CuAg$_{3}$N$_{4}$C$_{4}$O$_{4}$ (space group P$\bar{1}$)
functional: DFT (LDA)
remark: doubtful: it includes the strain energy of another functional's geometry
ΔH$_{mix}$ relative to AgNCO (Cmcm) and CuNCO (Cmcm): -0.157 meV/atom